Simulation summary

## cubic Cd4LaY (space group F-43m, cubic)
DFT-r2SCAN results
DOS near EF (about ±0.2 eV): 0.718 states/eV per atom
direction-averaged Drude plasma frequency: 3.730 eV
mean ρ0 × λ over crystal directions: 16.20 10⁻¹⁶ Ω m²

## In2Au4AsBi (space group I4/mmm)
DFT-PBEsol results
remark: doubtful
DOS near EF (about ±0.2 eV): 0.473 states/eV per atom

## rhombohedral Rb2AuCl (space group R-3m, rhombohedral)
revM11 results
calculated bandgap energy: 7.0 eV

## Na3Ag2AuC6 (space group C2/m)
DFT-r2SCAN results
E_form: 0.3 eV/atom